r²SCAN+rVV10 gives a single Cu adatom on W(110) with Ge in a quarter of its top layer (remark: the added element's arrangement is assumed) a shortest interatomic distance to Ge at the top of the lowest hopping barrier of 2.36 Å, a height above the topmost atom of the clean surface at the saddle point of the lowest-barrier hop of 1.68 Å, a Bader charge at the transition state for the most favourable hop of -0.10 e and a magnitude of the adatom's Hirshfeld spin moment at the transition state of the lowest-barrier hop of 0.00 μ_B. r2SCAN gives an In atom (bonded to 5 O; 3.96 Å from the defect) at interstitial H (charge -1; as a hydroxyl; nearest metals In at 2.7 Å, In at 2.8 Å, In at 2.8 Å, Ga at 2.9 Å and Zn at 3.3 Å) in amorphous In-Ga-Zn oxide (In:Ga:Zn = 3:1:2) (remark: not checked against measurements; a learned potential made the glass; it may ionize in a larger cell; metals trap two of the electrons, and in HSE06 such forms are almost never as stable as charge +1; without the cell's charged background, about 0.2 eV higher per unit of positive charge; with the core hole its sign may differ) an initial-state contribution to the In 1s binding energy shift from the average over In atoms in the defect-free film of -0.09 eV and an initial-state In 1s core-level binding energy shift relative to the same atom in the defect-free structure of -0.04 eV. HSE06 gives a Hf atom (bonded to 6 O at 1.99 to 2.15 Å; 4.2 Å into the amorphous HfO2 from the SiO2/HfO2 interface nearest the channel's upper face) in a stack of HfO2/SiO2 on Si(001) (model 2) (remark: one small model of the interface) a ground-state Hf partial charge from intrinsic atomic orbitals of 1.50 e. PBE0-D3(BJ)/SMD//B3LYP-D4 gives rupture of the Si–O linkage of Si(OH)F₂-OSiH₃ (a molecular model of SiO₂) in water on attack by HO₂⁻ (whose O–O linkage stays intact) (3 added explicit waters, c(etchant) = 1 mol/L, along the associative path) (remark: this method missed its lab check) a free energy of the pre-reaction complex with respect to the isolated reactants at 25 °C of -39.0 kJ/mol, an activation free energy from the separated reactants to the first transition state (Si–O bond formation) at 25 °C of 15.3 kJ/mol, a Gibbs free energy of the first intermediate (adduct) relative to the separated reactants at 25 °C of -30.1 kJ/mol, a relative free energy of TS2 at 25 °C (Si-O bond formation, separated reactants taken as zero) of 5.0 kJ/mol, a ΔG of the second intermediate vs. separated reactants (adduct, 25 °C) of 3.0 kJ/mol and a Gibbs free energy change at 25 °C from the separated reactants to the third transition state (2 H transfers) of 37.2 kJ/mol. r²SCAN+rVV10 predicts that the reaction O-H* + MoO2Cl2 → O-MoO2Cl* + HCl at a full inhibitor layer of butyltrihydroxysilane (bound by Si(nBu)(OH)3 + H* → SiC4H11O2* + H2O; 2.8 per nm²), less one molecule per cell, on amorphous SiO₂ with 4.1×10¹⁴ OH/cm² (slab cell with a surface area of 1.45 nm²) (remark: one patch of a glass that a learned potential made; the slab has a lower form) has a Bader charge of the reacting O atom at the transition state of -1.43 e, a Bader charge of the reacting H atom at the transition state of 0.51 e, a Bader charge of the reacting Mo atom at the transition state of 2.63 e and a Bader charge of the reacting Cl atom at the transition state of -0.54 e. r²SCAN-D4/SMD//B3LYP-D4 gives oxidation by aqueous HO₂⁻ of the Ge–Ge bond in germanium modeled as a Ge(GeH₃)₂(OH)–GeH₃ cluster (etchant conc. 1 M, single-step oxidation, 3 added explicit H₂O) (remark: this method missed its lab check) a free energy of the pre-reaction complex with respect to the isolated reactants at 25 °C of -2.1 kJ/mol, a Gibbs energy of the transition state relative to the separated reactants (2 Ge-O bonds form, Ge-Ge breaks, O-O breaks and H transfer, 25 °C) of 37.1 kJ/mol and a Gibbs free energy of the product complex relative to the separated reactants at 25 °C of -348.5 kJ/mol. rev-vdW-DF2//r²SCAN+rVV10 gives the reaction [C4H10N]* + HfCp(NMe2)3 → NMe2* + [C4H10N]Hf(C5H5)(NMe2)2 (HfCp(NMe2)3 = (cyclopentadienyl)tris(dimethylamido)hafnium) at a full inhibitor layer of butylamine (bound by BuNH2 + OH* → C4H10N* + H2O; 4.2 per nm²), less one molecule per cell, on amorphous HfO₂ with 6.7×10¹⁴ OH/cm² (slab cell with a surface area of 1.19 nm²) (remark: not checked against measurements; in the adsorbed product the ligand only bridges to the surface; one patch of a glass that a learned potential made) a ΔE, separated reactants → adsorbed products of 0.42 eV. LAK + Boltzmann transport with a constant relaxation time predicts that β-MoB in Cmcm (r2SCAN structure, axes c < a < b) (remark: the same calculation in r2SCAN missed its lab check on Hall coefficients for a constant mean free path) has an ordinary RH (B ∥ a, B → 0, 295 K) of -0.821 ×10⁻¹⁰ m³/C, a normal Hall coefficient at 295 K (low field along b, negative for n-type conduction) of -0.833 ×10⁻¹⁰ m³/C, an ordinary weak-field Hall coefficient at 295 K with the field along the c axis (negative for electron-like carriers) of -1.95 ×10⁻¹⁰ m³/C and an ordinary Hall coefficient R0 in the weak-field limit at 295 K, averaged over directions (negative for electron-like carriers) of -1.20 ×10⁻¹⁰ m³/C. rev-vdW-DF2 + harmonic transition-state theory gives inward nitrogen diffusion at ZrSi₂(021) (Si-terminated) (axes c < a < b, 1.6 N atoms/nm², from its most stable site on the surface to that up to 2.58 Å deep) (remark: not checked against measurements) a log₁₀(k/s⁻¹) at 200 °C of -2.4, a log₁₀(k/s⁻¹) at 300 °C of 0.3 and a log₁₀(k/s⁻¹) at 400 °C of 2.2. r2SCAN gives an In atom (bonded to 5 O; 3.86 Å from the defect) at an O vacancy (charge 0; the missing O was bonded to 4 In; nearest metals In at 1.9 Å, In at 2.1 Å, In at 2.2 Å, Ga at 3.3 Å and In at 3.6 Å) in amorphous In-Ga oxide (In:Ga = 1:2) (remark: not checked against measurements; a learned potential made the glass; with the core hole its sign may differ) an initial-state contribution to the In 1s binding energy shift from the average over In atoms in the defect-free film of -0.13 eV and an initial-state In 1s core-level binding energy shift relative to the same atom in the defect-free structure of -0.12 eV. r²SCAN on PBEsol geometries gives randomly distributed O interstitials in orthorhombic NiSi in Pnma (defect-to-lattice-site ratio 6.2:100) (remark: a cell changed shape, which a film might not allow; not fully relaxed) an approx. Ni share of PDOS(EF) of 81 %, an approx. Si share of PDOS(EF) of 17 % and an approx. O share of PDOS(EF) of 2 %. ωB97M-V//r²SCAN+rVV10 gives the reaction N-AlMe2* + NH3 → N-AlMe(NH2)* + CH4 (co-reactant's ligand exchange; following N-H* + AlMe3 → N-AlMe2* + CH4; the grafted Al is bonded to one N and two NH2 of the surface) on β-Si₃N₄ (0001) surface with NH₂ and NH densities of 6.0 and 6.0 nm⁻², respectively (lateral cell area of 1.50 nm²) (remark: not checked against measurements) an adsorption energy before reaction (negative if bound) of -0.38 eV, a reaction energy with both reactants and products at infinite separation of -0.82 eV, an overall reaction energy at the best site found, separated reactants to separated products of -1.21 eV, a product-complex energy relative to the separated reactants (products adsorbed, not yet desorbed) of -0.97 eV and a ΔE_des of the gaseous product of 0.15 eV. r2SCAN gives a Ga atom (bonded to 4 O; to 5 O without the defect; 1.97 Å from the defect) at an O vacancy (charge +2; the missing O was bonded to 1 In and 2 Ga; nearest metals Ga at 2.0 Å, In at 2.4 Å, Ga at 2.5 Å, Ga at 3.4 Å and Ga at 3.7 Å) in a-InGaO (In:Ga = 1:5) (remark: not checked against measurements; a learned potential made the glass; the structure isn't a minimum in HSE06; includes a lasting rearrangement of the glass; without the cell's charged background, about 0.2 eV higher per unit of positive charge; with the core hole its sign may differ) an initial-state contribution to the Ga 1s binding energy shift from the average over Ga atoms in the defect-free film of 0.32 eV and an initial-state Ga 1s core-level binding energy shift relative to the same atom in the defect-free structure of 0.30 eV. transition-state theory with Eckart tunneling on PW6B95-D3(BJ)//ωB97X-D3(BJ) gives the ligand redistribution IrF₆(g) + TiCl₄(g) → IrClF₅(g) + TiCl₃F(g) (remark: not checked against measurements; strong spin-orbit coupling is left out) a log10(k∞/cm³ molecule⁻¹ s⁻¹) at 100 °C of -23.6, a log10(k∞/cm³ molecule⁻¹ s⁻¹) at 200 °C of -21.4, a log10(k∞/cm³ molecule⁻¹ s⁻¹) at 300 °C of -20.0 and a log10(k∞/cm³ molecule⁻¹ s⁻¹) at 400 °C of -19.0. r2SCAN predicts that cubic Ge in Fd3̄m (fully relaxed (111)[1̄1̄2] shear deformation) has a true shear stress at a shear strain of 21% of 9.22 GPa. binary-encounter-Bethe (BEB) theory on Hartree-Fock orbitals with an ωB97M-V threshold gives gaseous PdCp(NH2) (name: amido(cyclopentadienyl)palladium) (remark: not checked against measurements; Hartree-Fock's electronic state may differ from DFT's) a maximum total electron-impact ionization cross section of 18.6 Å² and an electron energy at the ionization cross section maximum of 78 eV. HSE06 predicts that BaPtSi in P213 (r2SCAN structure) has an average carrier speed at the Fermi level of 6.09 ×10⁵ m/s. LC-ωPBE-D3(BJ)/SMD//B3LYP-D4 gives the acidic hydrolysis of PH(O)(OCH₂CH₃)-OCH₂CH₃ at the P-O bond by H₃O⁺ in aqueous solution (3 added explicit waters, c(etchant) = 1 mol/L, direct no-adduct path instead of the lowest path located) (remark: this method missed its lab check; a structure keeps a stray imaginary mode; probably too high, as the hydronium must stay beside the bond) a ΔG‡ at 25 °C (maximum rise in G from the reactants or any prior minimum) of 128.3 kJ/mol. scalar-relativistic r²SCAN gives the Be + Fe system (two neutral atoms in free space) (Φ = V/VC, with VC the bare-nucleus Coulomb repulsion, lowest electronic state found) (remark: not checked against measurements) a screening function at an interatomic distance of 0.8 Å of 0.0236, a screening function at an interatomic distance of 0.9 Å of 0.0155, a screening function at an interatomic distance of 1 Å of 0.0104, a screening function at an interatomic distance of 1.1 Å of 0.00720, a screening function at an interatomic distance of 1.2 Å of 0.00498 and a screening function at an interatomic distance of 1.3 Å of 0.00314. B2GP-PLYP-D3(BJ)//ωB97X-D3(BJ) predicts that the gas-phase dissociation Co(allyl)(CO)2 → Co(CO)2 + allyl (remark: not checked against measurements; spin-contaminated) has a BDE(0 K) of 2.90 eV. PBEsol gives wurtzite AlN alloyed with Mg and Ti at 8.33% and 8.33% of the cation sites, respectively ((0001) film, εxx = εyy = +1%, single SQS cell (Al₄₀Mg₄Ti₄N₄₈)) (remark: not checked against measurements) an a lattice parameter of 3.187 Å and a unit-cell edge c of 4.942 Å. harmonic transition-state theory on r²SCAN+rVV10//rev-vdW-DF2 predicts that the reaction TiCpCl3* + H* → TiCl3* + CpH* on Al-terminated Al3Ti(110) (remark: the same calculation in rev-vdW-DF2 missed its lab check on barriers; may include the slab's own magnetism; the path may rise further; only an estimate, as no saddle converged) has a lg(k_rev/s⁻¹) at 300 °C, site-normalised, unit coverages of 11.8. RPBE//rev-vdW-DF2 predicts that cyclo[CCHCHCHCH] adsorbed on Si-terminated CoSi2(111) (remark: the same calculation in rev-vdW-DF2 missed its lab check) has a reaction energy of formation from gaseous CH₄ and gaseous H₂ of 7.08 eV. harmonic transition-state theory on RPBE//rev-vdW-DF2 predicts that the transfer of one hydrogen atom from a ligand of adsorbed Ru(acac)3 onto the Ru(101̄1) surface to leave adsorbed Ru(CH₃C(O)CHC(CH₂)O)(acac)2 (acac: acetylacetonate) (remark: the barrier may be far too high, as the path may not begin at the reactant's lowest pose) has a log10 of the reaction probability per incident gas molecule at 300 °C of -5.8.